Simulation summary

At the PBEsol level, Nb2Si3Sb (P4mm) shows an incompressibility of 161 GPa.
At the r2SCAN level, Fr2CsH3 (P-3m1) shows an incompressibility of 9 GPa.
According to r²SCAN+rVV10, ordered Hg0.25Cd0.5Zn0.25Se (Pmn21) has an incompressibility of 57 GPa.
At the r2SCAN level, NdZn4Ge (P-6m2) shows an incompressibility of 80 GPa.
According to r2SCAN, SiAsS (Pnma) has an incompressibility of 35 GPa.
According to r2SCAN, ScAl2N3 (Pmn21) has an incompressibility of 186 GPa.
According to r2SCAN, K2BeSi4 (F-43m) has an incompressibility of 42 GPa.
According to r2SCAN, ScTb3BaLi2Te6 (R3m) has an incompressibility of 49 GPa.
At the r²SCAN+rVV10 level, tantalum dioxide (C2/m) shows an incompressibility of 200 GPa.
At the r²SCAN+rVV10 level, MgHg2S3 (Imm2) shows an incompressibility of 61 GPa.
At the LDA level, TiIrBe2 (Fm-3m) shows an incompressibility of 215 GPa.
According to r2SCAN, GaIn3Se3 (Pnnm) has an incompressibility of 27 GPa.
According to r²SCAN+rVV10, GaIn2LiAs2Se2 (P-4m2) has an incompressibility of 48 GPa.
At the r2SCAN level, HgBe2Te3 (Fdd2) shows an incompressibility of 52 GPa.
According to r2SCAN, MoTa4HfAs6 (P3m1) has an incompressibility of 175 GPa.
At the r²SCAN+rVV10 level, ordered In2Te3.5Se1.5 (P2/m) shows an incompressibility of 20 GPa.